An O atom (bonded to 2 Ga and 1 Zn; 2.36 Å from the defect) at interstitial H (charge +1; as a hydroxyl; nearest metals Ga at 2.3 Å, In at 2.5 Å, Ga at 2.5 Å, Zn at 2.6 Å and Ga at 2.7 Å) in a-InGaZnO4 model prepared by cooling at 270 K/ps was studied in HSE06 on r2SCAN geometries (remark: such values missed their lab check; a learned potential made the glass), where its nuclear quadrupole coupling constant C_Q of ¹⁷O equals 5.19 MHz.